1. low quartz (silicon(IV) oxide), Sn_Si–P_Si center, net spin 1 μB at charge 0 and 0 μB at charge -1, in a metastable form at charge 0: HSE06 (0/-) level relative to the valence band maximum 5.06 eV, (0/-) level's depth below the conduction band minimum 2.76 eV
2. wurtzite ZnO [P63mc], Te on O's site, net spin 0 μB at charge +2 and 1 μB at charge +1: HSE06 (2+/+) level relative to the valence band maximum 0.79 eV, (2+/+) level's depth below the conduction band minimum 1.75 eV